Computed values

formula  symmetry  method  result
InCu2Ba  R-3m  HSE06  density of states within about 0.2 eV of the Fermi level 0.558 states/eV per atom; mean Fermi velocity 5.418 10⁵ m/s; shear modulus (Hill average) 18.63 GPa; Young's modulus (Hill average) 48.79 GPa; elastic constant C11 97.27 GPa; elastic constant C12 44.50 GPa
Rb4Se3S  P3m1  PBE0  calculated smallest direct gap 2.862 eV; shear modulus (Hill average) 7.76 GPa; Young's modulus (Hill average) 19.48 GPa; elastic constant C11 30.45 GPa; elastic constant C12 15.43 GPa; elastic constant C13 6.36 GPa